Crystal; Space group; Functional; Remark; Result
MnW3B4; Pmm2; r²SCAN+DMFT at 600 K with a fixed double counting; -; "resistivity's change with a tenth of the assumed scattering rate 28 %; paramagnet's power factor at 600 K by DMFT 0.1 μW/(cm K²); paramagnet's electronic thermal conductivity at 600 K by DMFT 21.4 W/(m K)"
Be2Ni7Dy3; R-3m; r2SCAN; 4f moments left out; net magnetic moment 0.0 μB per atom
LaCuSi; P63/mmc; PBEsol; -; "phonon-limited resistivity at 300 K along the best direction 36.49 μΩ cm; ratio of the highest to the lowest resistivity by direction 3.91; phonon-limited resistivity at 77 K by Ziman's formula 7.93 μΩ cm; rise of the phonon-limited resistivity with temperature at 300 K 0.362 % per K; Drude lifetime of the electrons at 300 K 15.9 fs; plasma energy in PBEsol 2.52 eV"
AgAl3As2Te2; P-4m2; r2SCAN; -; static dielectric constant 10